{"formula": "MgIn2HfO6", "sg": "No. 146", "xc": "r2SCAN shifted to the HSE06 gap", "ordinary index n_o at 589 nm (E ⊥ c)": 2.01, "c-axis refractive index at 589 nm": 1.96}